With PBEsol ΔSCF on r2SCAN+rVV10 geometries, we obtain for a surface O atom (bonded to H and Hf, and to Hf of the adsorbate; accepting an H bond from O, donating an H bond to O; 2.5 Å below the adsorbate-free surface's top heavy atom; one of 2 alike) beside the adsorbed product of the step O-H* + O-Hf(NMe2)3* → (O)2Hf(NMe2)2* + HNMe2 (earlier: Hf(NMe2)4 binds at O-H and loses NMe2 as HNMe2) on amorphous HfO2 surface at a coverage of 6.7 OH per nm² (at a coverage of 0.84/nm²) (remark: its lab check passed, but had no case like this; one small patch, and a learned potential made the glass; the product may have lower forms) an O 1s BE (vs. E_vac of the adsorbate-free surface, one-point calibration to experiment) of 535.93 eV and an O 1s BE shift from the substrate signal of 1.42 eV.